DFT results

- ordered Sr2Sb0.75As0.25 (Amm2): PBEsol calculated band gap 0.00 eV
- HfSSe (P63mc): DD-RSH-CAM calculated band gap 1.61 eV